Calculated properties

Calculations on a Zn atom (bonded to 4 O; 3.49 Å from the defect) at an O vacancy holding two H (charge +2; as one H on metal and a hydroxyl; the missing O was bonded to 1 Ga and 3 Zn; nearest metals Ga at 1.6 Å, Zn at 2.1 Å, Zn at 2.1 Å, Zn at 2.6 Å and In at 3.4 Å) in amorphous In-Ga-Zn oxide (In:Ga:Zn = 1:3:6) with r²SCAN (remark: such values missed their lab check; a learned potential made the glass) yield an electric quadrupole interaction constant C_Q(⁶⁷Zn) of 13.8 MHz and a η (EFG) of 0.45.